Calculated properties

hexagonal close-packed Zn was studied in r²SCAN+rVV10, where its change in equilibrium volume relative to rev-vdW-DF2 equals -5.5 %.